Simulation summary

We ran optB88-vdW on rev-vdW-DF2 geometries on an ordered monolayer of the alcohol C8H18O (R-OH → RO* + H*, R = octyl, H* on a surface anion) on bare rutile SnO2(110) (3.11 molecules per nm², 2 per cell) (remark: this kind of calculation missed its lab check; sensitive to the slab's thickness; such changes were mostly too negative) and found that its work function shift relative to the uncoated surface, from the vacuum potential step in the absence of band bending is -1.20 eV.
We ran CCSD(T)//ωB97X-D3(BJ) on the gas-phase dissociative electron attachment e⁻ + TaF4(SMe) → TaF3(SMe)⁻ + F (remark: not checked against measurements) and found that its thermochemical onset at 0 K is 4.29 eV.
When Ir-for-Ti substitution in amorphous Ti₄₇N₃₃O₂₀ (site average) is calculated with RPBE on r²SCAN geometries (remark: not checked against measurements; a learned potential made the glass; some hops don't start from their lowest state; only 2 sites gave a value; sites were chosen for an easy hop of the host's atom), the E_bind to an adjacent Ti vacancy (> 0 for attraction) is -0.03 eV and the vacancy-assisted diffusion activation energy measured from the Ti self-diffusion value (difference of migration barriers, less the binding to the vacancy) is 0.07 eV.
We ran DD-r²SCAN + one-dimensional multiphonon theory with HSE06 coupling on O-site C neighboring interstitial H in ordered Hf₀.₅Zr₀.₅O₂ (space group Pc) (O site, CN = 2 Hf + 1 Zr, ⟨d⟩ = 2.11 Å, M = 1 μB (q = +2) and 0 μB (q = +1), metastable geometry for q = +1) (remark: it has rearranged away from the named sites; one charge is never the lowest (negative U); the host also self-traps holes; depends on where the coupling is taken; such values missed their lab check badly, and real capture can be far faster) and found that its direct nonradiative multiphonon hole capture cross section at room temperature, initial charge state +1 is 7.8e-23 cm².
When the aqueous cleavage of the Si-O bond of Si(OH)3-OAs(OH)2 (a cluster model of arsenic-doped oxide) by HF with HCl (3 additional explicit water molecules, 1 M preassociated etchant, associative pathway) is calculated with LC-ωPBE-D3(BJ)/SMD//B3LYP-D4 (remark: this method missed its lab check), the ΔG(separated reactants → reactant complex) at 25 °C is 11.4 kJ mol⁻¹, the free energy of TS1 (Si–F formation with H transfer) relative to the isolated reactants at 25 °C is 46.1 kJ mol⁻¹, the G_rel of the 1st intermediate (adduct, T = 25 °C, referenced to separated reactants) is 19.2 kJ mol⁻¹, the G(INT2, adduct) − G(separated reactants) at 25 °C is 37.8 kJ mol⁻¹, the Gibbs free energy change for forming the third intermediate (adduct) from the isolated reactants at 25 °C is 15.5 kJ mol⁻¹ and the Gibbs free energy of the fourth transition state (Si-O bond cleavage) relative to the separated reactants at 25 °C is 31.7 kJ mol⁻¹.
When a Ga atom (bonded to 4 O at 1.83 to 1.92 Å) in amorphous Ga-Zn-O with Ga:Zn = 1:1 (melt-quench model no. 4, without defects) is calculated with r²SCAN with semicore states (remark: such values missed their lab check; a learned potential made the glass), the nuclear quadrupole coupling constant C_Q of ⁷¹Ga is 14.2 MHz.
We ran PBE0-D3(BJ)//ωB97X-D3(BJ) on the reactant complex of the gas-phase protolysis Ti(NH2)CpCl2 + NH3 → Ti(NH2)2CpCl + HCl (singlet) (remark: not checked against measurements) and found that its H(298 K) − ΣH(free reactants, 298 K) is -20.4 kJ mol⁻¹.
We ran optB88-vdW//rev-vdW-DF2 on the step CH₃OH* + Cl* → CH₃O* + HCl* on Rh(211) with a preadsorbed Cl coverage of 5.6 nm⁻² (simulation cell of 1.07 nm² in the surface plane) (remark: the same calculation in rev-vdW-DF2 missed its lab check on clean surfaces' barriers; the clean surface's value is doubtful) and found that its transition-state energy relative to that on the clean surface, both referenced to the gas phase is 0.71 eV.
We ran CCSD(T)//ωB97X-D3(BJ) on the SnF₃(AsH₃) + F channel of gas-phase SnF₄(AsH₃) dissociation (remark: not checked against measurements) and found that its BDE(0 K) is 4.77 eV.
We ran PBEsol ΔSCF on HSE06 geometries on a Ge atom (bonded to 1 F at 1.75 Å, 1 Si at 2.45 Å and 2 Ge at 2.47 to 2.50 Å; bonded to the added F; 0.5 Å into the Si0.25Ge0.75 from the interface) at a Ge dangling bond (backed by two Ge and one Si) with added F (charge 0; 0.2 Å into the amorphous SiO2 from the interface) in a stack of SiO₂/Si₀.₂₅Ge₀.₇₅(001) stack (unstrained substrate) (remark: atoms' shifts narrowly missed their lab check; one small model of the interface; the alloy is an ordered stand-in) and found that its ΔE_B(Ge 2p) with respect to the mean E_B inside the Si₀.₂₅Ge₀.₇₅ without the defect is 0.71 eV, its ΔE_init(Ge 2p) relative to the mean binding energy inside defect-free Si₀.₂₅Ge₀.₇₅ is 0.29 eV and its contribution of final-state effects to the germanium 2p XPS peak shift from the mean position inside the Si₀.₂₅Ge₀.₇₅ without the defect is 0.42 eV.
We ran HSE06 on r²SCAN geometries on an O atom (bonded to 4 Zn; 2.62 Å from the defect) at an O vacancy (charge +2; the missing O was bonded to 1 Ga and 3 Zn; nearest metals Ga at 2.1 Å, Zn at 2.3 Å, Zn at 2.4 Å, Zn at 2.5 Å and Zn at 3.2 Å) in amorphous Ga-Zn-O with Ga:Zn = 1:2 (remark: such values missed their lab check; a learned potential made the glass) and found that its C_Q(¹⁷O) is -1.72 MHz.
When a shorted capacitor of polar (Pca21) ZrO2 (001) on Ti-ended TiN(111) and under Mo(110) (8 cation planes thick, rock-salt TiN and bcc Mo strained to fit the film, abrupt single-domain model, polarization counted from cubic fluorite, polarized toward the top interface, at the interface that the polarization points toward) is calculated with r²SCAN+rVV10 (remark: not checked against measurements), the density of atomic contacts across the interface between film-side O and electrode-side Mo is 11.3 per nm², the shortest contact distance between film O and electrode Mo atoms is 2.12 Å, the mean separation of film O and electrode Mo atoms in contact across the interface is 2.18 Å, the density of atomic contacts across the interface between film-side Zr and electrode-side Mo is 27.5 per nm², the shortest contact distance between film Zr and electrode Mo atoms is 2.79 Å and the mean separation of film Zr and electrode Mo atoms in contact across the interface is 3.22 Å.
We ran r2SCAN meta-GGA on a •N≡Si2Ga dangling bond with an added F, near the interface of Si₃N₄ on polar-face GaN (Ga-face (0001) GaN/a-Si₃N₄ interface 1, 1.4 Å into the Si₃N₄) (remark: one site in one model; the carrier is trapped on other atoms nearby; the site was built around H, so may be tight; a lower structure may be missing; not checked against measurements) and found that its binding energy E_b referenced to an isolated F atom, positive for a bound state, with the defect charge unchanged at 0 is 1.61 eV and its F BE w.r.t. isolated atom (Fermi level at GaN VB maximum, positive = bound) is 1.61 eV.
When a Zn atom (bonded to 4 O; 3.24 Å from the defect) at interstitial H (charge -1; as a hydroxyl; nearest metals Ga at 2.5 Å, Zn at 2.5 Å, Ga at 2.5 Å, Ga at 2.7 Å and Ga at 2.8 Å) in amorphous Ga-Zn-O with Ga:Zn = 2:1 is calculated with LAK on r²SCAN geometries (remark: such values missed their lab check; a learned potential made the glass; metals trap two of the electrons), the ⁶⁷Zn NQCC (C_Q) is 23.5 MHz.
When C adatom on Si/Ti-terminated Ti₅Si₃(0001) is calculated with RPBE//rev-vdW-DF2 (remark: the same calculation in rev-vdW-DF2 missed its lab check; the program warned about an electronic state; an adsorbed atom has sunk below the surface), the E_form using CH₄ gas and H₂ gas as references is -0.78 eV.
When an O atom (bonded to 1 In, 2 Ga and 1 Zn at 1.89 to 2.14 Å) in amorphous InGaZnO_x (In/Ga/Zn molar ratio 3/2/1) (melt-quench model no. 5, without defects) is calculated with LAK on r²SCAN geometries (remark: such values missed their lab check; a learned potential made the glass), the C_Q(¹⁷O) is 2.71 MHz.
We ran DD-r²SCAN on S on C's site next to a vacancy of Si in 4H-SiC (space group P63mc) (in its lowest form at each charge) (remark: not checked against measurements) and found that its lowest principal value of the elastic dipole tensor for q = -1, E_F = E_VBM (positive = expansive) is 6.4 eV, its elastic dipole tensor, middle principal component, q = -1, E_F at VBM, positive if the defect expands the lattice is 10.8 eV and its maximum eigenvalue of the elastic dipole tensor P_ij for q = -1 and E_F = E_VBM (positive = expansive) is 18.2 eV.
We ran DFT (PBEsol) on the band of the Hf-O stretch of OH bonded to Hf (mixed with the bend of OH bonded to Hf; the 2nd highest in wavenumber of 3 such; one mode per cell) at the reacting site after the step O-HfCl(OH)2* + H2O → O-Hf(OH)3* + HCl (earlier: HfCl4 binds at O-H and loses Cl as HCl, then H2O replaces the grafted group's Cl with OH, releasing HCl (twice)) on (101) surface of α-cristobalite SiO₂ with 4.9 Q³ silanols/nm² (lateral cell size 1.6 nm²) (remark: such values missed their lab check in r2SCAN+rVV10; the product may have lower forms) and found that its harmonic vibrational frequency is 618 1/cm.
When the removal of one surface atom as GeH2(g) on Ge(111), each top Ge atom capped by one H, after adsorption of 1.6 H nm⁻² (lateral cell area of 1.25 nm²) is calculated with rev-vdW-DF2//r²SCAN+rVV10 (remark: not checked against measurements; a rebuilt layer, which a real surface needn't reach; an upper bound), the removal energy at the easiest site found, with any ligands taken from the surface is 2.93 eV.
We ran DFT (PBEsol) on tetragonal (P42/nmc) ZrO2 with Ca on 6.25% of the cation sites and compensating vacancies on 3.12% of the O sites (clamped to the polar phase's (001) plane at 0% biaxial strain, in its own lowest orientation, one quasi-random Zr30Ca2O62 cell) (remark: not checked against measurements; the tetragonal cell is distorted, and is tetragonal only on average) and found that its orientationally averaged ε_∞ is 5.40.
We ran LAK on r²SCAN geometries on a Ga atom (bonded to 4 O at 1.82 to 1.88 Å) (the highest in coupling of 3 such) in amorphous InGaZnO_x (In/Ga/Zn molar ratio 1/4/1) (melt-quench model no. 6, without defects) (remark: such values missed their lab check; a learned potential made the glass) and found that its nuclear quadrupole coupling constant C_Q of ⁷¹Ga is 31.5 MHz.
When a substitutional C atom neighboring a substitutional S atom in diamond cubic Si (total spin moment of 1 μB in the +1 charge state and 0 μB in the 0 charge state) is calculated with r2SCAN meta-GGA (remark: such values missed their lab check), the E_rel (q = +1, from the q = 0 geometry) is 0.08 eV, the Huang–Rhys factor S for relaxation in charge state +1 from the geometry of charge state 0 is 2.2, the effective phonon energy at charge +1, +1/0 configuration coordinate is 35 meV, the E_rel (q = 0, from the q = +1 geometry) is 0.08 eV, the Huang–Rhys factor S for relaxation in charge state 0 from the geometry of charge state +1 is 2.2 and the effective phonon energy at charge 0, +1/0 configuration coordinate is 37 meV.
We ran transition-state theory on rev-vdW-DF2//r²SCAN+rVV10 on the reaction H* + H* → H2(g) (recombinative desorption) at a threefold atom at the trench's edge and the dimer atom that it bears (In-H and As-H) on otherwise clean InAs(001)-β2(2×4) (2.96 nm² cell) (remark: r2SCAN+rVV10 missed its lab check on barriers) and found that its base-10 logarithm of the barrier-crossing rate constant in s⁻¹ at 400 °C is 3.7, its base-10 logarithm of the barrier-crossing rate constant in s⁻¹ at 550 °C is 5.5 and its base-10 logarithm of the barrier-crossing rate constant in s⁻¹ at 700 °C is 6.7.
When a Zn atom (bonded to 4 O; 3.35 Å from the defect) at an O vacancy with one H 5.5 Å away (charge +1; as H on metal; the missing O was bonded to 1 In and 2 Ga; the metals nearest to the vacant site are Ga at 1.8 Å, Ga at 2.1 Å, In at 2.3 Å, Ga at 2.8 Å and Ga at 3.3 Å) in amorphous InGaZnO_x (In/Ga/Zn molar ratio 2/3/1) is calculated with HSE06 on r²SCAN geometries (remark: such values missed their lab check; a learned potential made the glass), the ⁶⁷Zn NQCC (C_Q) is -22.7 MHz.
When a regular Si atom (as a self-trapping site) near the interface of SiO2 on the polar faces of 4H-SiC (model 3) (interface 2 between 4H-SiC (C face, (0001̄)) and amorphous SiO₂, 1.9 Å into the SiO₂, 4 O nearest neighbours) is calculated with TASK (remark: one site in one model; shallow levels aren't counted), the charge state of lowest formation energy for E_F from E_v to E_c of 4H-SiC is 0.00 e.
When gaseous S2F10 (name: disulfur decafluoride) is calculated with binary-encounter-Bethe (BEB) theory on G0W0 levels//ωB97X-D3(BJ) (remark: this method missed its lab check), the maximum total electron ionization cross section σ_max is 16.3 Å².
When volume diffusion of bismuth in copper is calculated with r2SCAN meta-GGA (remark: this method missed its lab check), the excess energy of Bi on a substitutional site over the most favorable Bi configuration there is 0.00 eV and the relative energy of the substitutional Bi–vacancy pair on Cu sites, referenced to the most stable Bi state there is 0.55 eV.
We ran ωB97M-V//r²SCAN+rVV10 on the reaction La* + Cl* + Hdmae(g) → La(dmae)* + HCl(g) (dmae = 2-dimethylaminoethoxide) at a top La atom (originally bonded to 8 Cl) on (101̄0) surface of LaCl₃ (lateral cell area of 1.96 nm²) (remark: not checked against measurements) and found that its ligand-uptake reaction energy is -0.36 eV.
We ran PBEsol on r²SCAN geometries on vacancy-assisted Fe migration in WSi₂ (space group I4/mmm) (on the W sublattice, in a pair with one W vacancy) (remark: not checked against measurements; an upper bound; activation energies built on it missed their lab check) and found that its E_m in the (001) plane is 6.78 eV, its upper-bound activation energy for migration in three dimensions is 7.57 eV and its E_saddle,max (solute hops) − E_min (solute–vacancy pair) is 5.37 eV.
We ran PW6B95-D3(BJ)//ωB97X-D3(BJ) on gaseous CrO(OH)Cl2I (remark: the singlet is spin-contaminated, so the true gap may be twice this; hybrids probably favor this open-shell state too much) and found that its spin-state splitting (singlet minus triplet) is 1.4 kJ mol⁻¹.
We ran DFT (PBEsol) on vacancy-compensated Sr-doped ZrO₂ in the antipolar Pbca structure, 6.25% Sr on cation sites, 3.12% V_O on O sites (in-plane lattice fixed to the polar phase's (111) plane at +2% biaxial strain, most stable orientation of this phase, one Zr₃₀Sr₂O₆₂ special quasirandom structure) (remark: not checked against measurements) and found that its calculated bandgap (counting any defect levels) is 3.66 eV.
We ran transition-state theory on HSE06-D3(BJ)//r²SCAN+rVV10 with a CCSD(T) cluster correction on the reaction Ga(CH3)2* + H* → GaCH3* + CH4(g) (elimination from an adsorbed fragment; the group's CH3 leaves with the other site's H) at two bonded surface atoms (Ge-Ga(CH3)2 and Ge-H) on Si(110) (rest of the surface covered with H) (periodic cell with a 1.25 nm² cross section) (remark: not checked against measurements) and found that its common logarithm of the barrier-crossing rate coefficient in s⁻¹ at 400 °C is -2.6, its common logarithm of the barrier-crossing rate coefficient in s⁻¹ at 600 °C is 1.0, its common logarithm of the barrier-crossing rate coefficient in s⁻¹ at 800 °C is 3.2 and its common logarithm of the barrier-crossing rate coefficient in s⁻¹ at 1000 °C is 4.8.